DFT results

CrMnGeO6 (space group Pm, monoclinic) by r2SCAN+U → bulk modulus B_0 245 GPa
RbNi4O8 (space group P21/m) by r2SCAN+rVV10 (remark: the magnetic order is undecided) → max. atomic moment 0.79 μB, magnetic polarization J 0.08 T
Mn2SrSb2 (space group P-3m1, trigonal) by DFT (r2SCAN) → ΔH_f -0.68 eV atom⁻¹
Cr2NiLi3O6 (space group P-1, triclinic) by r2SCAN+U → max. atomic moment 2.33 μB, magnetic polarization J 0.00 T, magnetic energy difference ΔE = E_other − E_FM (lowest-energy other order) -7 meV per magnetic atom
AlNi2Mn3 (space group P4/mmm, tetragonal) by DFT (r2SCAN) → ΔH_f -0.27 eV atom⁻¹
YTl5S4 (space group R3m, rhombohedral) by r2SCAN+rVV10 → volume per atom 28.3 Å³/atom
Mn2CsAsS (space group Cmcm, orthorhombic) by r2SCAN+rVV10 → ΔH_f -0.98 eV atom⁻¹
AlLiS2 (space group I-42d, tetragonal) by HSEsol → volume per atom 19.5 Å³/atom
TaCuO3 (space group R-3c, rhombohedral) by vdW-DF-cx → volume per atom 11.0 Å³/atom
CdPd2HfSb2 (space group I-42d, tetragonal) by DFT (r2SCAN) → total magnetic moment per atom 0.00 Bohr magnetons per atom
Ga2Ni2VTi (space group P63/mmc, hexagonal) by DFT (r2SCAN) → computed band-gap energy 0.00 eV
V2P2O7 (space group C2/m, monoclinic) by r2SCAN+U → max. atomic moment 2.27 μB, magnetic polarization J 0.00 T, magnetic energy difference ΔE = E_other − E_FM (lowest-energy other order) -25 meV per magnetic atom